Task: estimate the r2SCAN+rVV10 result for the band of the O-H stretch of weakly hydrogen-bonded OH bonded to Si (the highest in wavenumber of 3 such; one mode per cell) at the reacting site after the step Hf-O-H* + TiCl4 → Hf-O-TiCl3* + HCl (earlier: HfCl4 binds at O-H and loses Cl as HCl, then H2O replaces the grafted group's Cl with OH, releasing HCl (three times)) on α-cristobalite SiO2(101) with 4.9 single silanols per nm² (1.6 nm² cell) (remark: the product may have lower forms).
Answer: mean bond distance of the stretching bonds 0.964 Å, Cartesian IFC between the bonded atoms in the bond direction 49.1 eV/Å² and H-bond contact distance between H and O 2.58 Å